DFT results

Crystal & Symmetry & Functional & Formation energy [eV per atom] \\
\hline
Ba3Sb2P4 & P21 & r²SCAN & -0.92 \\
VW$_2$ & Fmmm, no. 69 & r²SCAN & -0.07 \\